{"formula": "hexagonal Fr₃Bi", "sg": "P6₃/mmc", "xc": "DFT (r2SCAN)", "unit-cell edge length a [angstrom]": 6.877, "lattice parameter c [angstrom]": 12.19, "mass density [g cm⁻³]": 5.843, "mean distance to the closest neighbouring atom [angstrom]": 4.007}